## Ti5NbSn3 (P63/mcm, No. 193)
r²SCAN results
formation energy: -0.35 eV/atom

## Rb2KSn2Cl7 (C2/m, No. 12)
r2SCAN+rVV10 results
formation energy: -1.71 eV/atom

## ordered Hf0.5Ti1.5N (Amm2, No. 38)
r²SCAN results
formation energy: -1.41 eV/atom

## Cs2AgGaF6 (Fm-3m, No. 225)
r²SCAN results
formation energy: -2.70 eV/atom

## MgZn8 (I4/mmm, No. 139)
r²SCAN results
formation energy: 0.01 eV/atom

## ScPdZn11 (C2/m, No. 12)
r²SCAN results
formation energy: -0.24 eV/atom

## Na3ErBr6 (C2, No. 5)
r2SCAN+rVV10 results
formation energy: -1.93 eV/atom

## Nb2RhAu (P4/mmm, No. 123)
r²SCAN results
formation energy: -0.31 eV/atom

## SrPtAuAl5 (Imm2, No. 44)
r²SCAN results
formation energy: -0.70 eV/atom

## NiRh2Pt (I-4m2, No. 119)
r²SCAN results
formation energy: -0.04 eV/atom

## NaInSn (P63mc, No. 186)
r²SCAN results
formation energy: -0.29 eV/atom

## Ca3Co4Sn13 (Pm-3n, No. 223)
r²SCAN results
formation energy: -0.19 eV/atom

## HfNiRhPt (Pmmm)
r²SCAN results
formation energy: -0.87 eV/atom

## Sc2Mg8Ag (P4/mmm, No. 123)
r²SCAN results
formation energy: -0.04 eV/atom

## Nb2PtTe6 (C2/m, No. 12)
r2SCAN+rVV10 results
formation energy: -0.47 eV/atom

## Ag2TaSbO6 (Fm-3m, No. 225)
r²SCAN results
formation energy: -1.64 eV/atom